DFT results

Crystal, Symmetry, System, Method, Remark, Result
C4 Mo1 Nb1 Ti6, "R3m, rhombohedral", -, SOGGA, -, volume per atom 12.8 A^3/atom
C1 N2 Ta2 W1, "Pm, monoclinic", on the lattice of Ta2NbCN2, r2SCAN+SOC, -, mean density of states in a window of roughly ±0.2 eV centred on EF 0.139 states/eV per atom
ordered GaSe1.75S0.25, "P1, triclinic", -, r2SCAN, -, average distance from S to its 2 nearest neighbors 2.224 Å
Cd1 Li1 O2 Rb1, "C2/m, monoclinic", +1% biaxial strain in the (001) plane, r2SCAN, without LO-TO splitting, top zone-centre optical mode 500 cm⁻¹
Ga3 In3 S3 Se2 Te1, "P31m, trigonal", -, PET-OMat-S+D3(BJ) (machine-learned potential), -, "Hill shear modulus 15.06 GPa; polycrystalline Young's modulus (Hill) 38.30 GPa; highest Γ-point phonon frequency of the simulation cell 282.3 cm⁻¹; E_mix (ref. InGaSSe and InGaSTe, both P3m1) -0.810 meV atom⁻¹; Poisson's ratio νH in the Hill approximation 0.272"
NbMo2Ru, Ama2, -, HSE06, -, mean density of states in a window of roughly ±0.2 eV centred on EF 0.725 states/eV per atom
gallium bismuthide, "Fm-3m, cubic", -, PBEsol, -, mean density of states in a window of roughly ±0.2 eV centred on EF 0.567 states/eV per atom; average Fermi velocity 12.52 10⁵ m/s
As2 Ga1 In3 P2, "Amm2, orthorhombic", -, r2SCAN, -, minimum optical phonon frequency ω_min at the Γ point (imaginary modes negative) 47.19 cm⁻¹
Al6 As5 P1, "C222, orthorhombic", -0.75% biaxial strain in the (001) plane, PBEsol+D3, -, theoretical bandgap energy 1.20 eV
At3 Cd1, "C2, monoclinic", -, PBEsol, -, Hill shear modulus 4.19 GPa; polycrystalline Young's modulus (Hill) 10.46 GPa; Poisson's ratio νH in the Hill approximation 0.247; polycrystalline longitudinal elastic wave velocity vl 1.336 km s⁻¹; transverse wave speed cT in a polycrystalline solid 0.774 km s⁻¹
As1 H1 Na1 Rb1, "P3m1, trigonal", on the lattice of CsNaAsH, PBEsol, doubtful, average ε∞ 5.620; mean long-wavelength refractive index 2.371
Al2BiSbO8, Immm, -, LDA, -, theoretical bandgap energy 0.56 eV
Ag4 Al1, "Immm, orthorhombic", at 15 GPa, AM05, -, mean density of states in a window of roughly ±0.2 eV centred on EF 0.231 states/eV per atom
Ag2 Au1 O4 Ti1 Tl1, "P-42m, tetragonal", -, r2SCAN, -, E_f -0.94 eV/atom
Be1 Cd4 S2 Te3, "R3m, rhombohedral", -, PET-MAD-S 1.6 (machine-learned potential), -, E_f -0.63 eV/atom
In1 Mg1 Zn6, "P-6m2, hexagonal", -, PET-OMAD-S (machine-learned potential), -, E_f 0.03 eV/atom